Computed values

decomposition of adsorbed (CH3)2NNH2 to adsorbed N(CH3)2 and adsorbed NH2 on Ir(111) with 9.7 preadsorbed F atoms per nm², in-plane cell area 1.03 nm² by optB88-vdW//rev-vdW-DF2 (remark: not checked against measurements) -> reaction energy (each species adsorbed separately) -0.35 eV
bare monoclinic-phase HfO2 (-111) substrate, F atom (bonded to Hf of the surface) of reacted XeF2 (split into Xe (on Hf) and 2 × F (on Hf)), adsorption density 0.76 nm⁻² by r2SCAN ΔSCF on r2SCAN+rVV10 geometries (remark: its lab check passed, but had no case like this; other products may be lower) -> core-level F 1s binding energy (from the vacuum level of the adsorbate-free surface, calibrated to one measured line) 688.90 eV
Y_i in amorphous SiO2, charge q = +3, E_F − E_VBM = E_g/2, mean of the per-cell minimum-energy sites by r²SCAN (remark: not checked against measurements; a learned potential made the glass) -> solution energy (against bulk Y) 0.71 eV, solution energy (against a free Y atom) -3.40 eV
Si (elemental silicon), defect pair of a C substitutional and an O interstitial, Cs geometry, charge q = 0 by RPBE at r2SCAN's lattice -> mean distance from O to 2 Si neighbours (for the defect's O, 64-site cell, one k-point) 1.634 Å, mean distance from C to 4 Si neighbours (for the defect's C, 64-site cell, one k-point) 2.004 Å
gaseous C2F5CH2OH⁺, doublet, cation of: 2,2,3,3,3-pentafluoro-1-propanol by ωB97X-D3(BJ) -> Hirshfeld charge on the OH group 0.22 e, Hirshfeld charge on the CH2 group 0.35 e, least positive Hirshfeld charge on one C atom that bears no H 0.20 e, most positive Hirshfeld charge on one C atom that bears no H 0.23 e, least positive Hirshfeld charge on one F atom -0.03 e, most positive Hirshfeld charge on one F atom 0.04 e
peroxide-type STH defect (q = +2) in a-InGaZnO (In/Ga/Zn = 3/1/1), within a few Å of an O site at E_V, initially d(O–Zn) = 1.87 Å, d(O–Ga) = 1.92 Å and d(O–In) = 2.03 Å by HSE06 (remark: a learned potential made the glass; not checked against measurements, and a related check on crystals missed; a single hole may be bound too weakly; one site in one model) -> effective correlation energy U -0.23 eV
Co (cobalt metal) (Fm-3m), N–vacancy complex, FM order, vacancy fraction at its equilibrium value, P_N2 = 1 bar, formation of compound phases not considered by PBEsol on rescaled RPBE geometries (remark: not checked against measurements) -> log10 of the solubility in N atoms per host atom (100 °C) -21.4, log10 of the solubility in N atoms per host atom (400 °C) -13.5, log10 of the solubility in N atoms per host atom (800 °C) -9.8
antipolar orthorhombic (Pbca) HfO2 with Sr on 6.25% of the cation sites and compensating vacancies on 3.12% of the O sites, with the dopants filling adjacent cation planes in turn, normal to the polar phase's b axis, stress-free, Hf30Sr2O62 cell by LDA (remark: not checked against measurements) -> energy relative to the polar Pca21 phase -18.4 meV per formula unit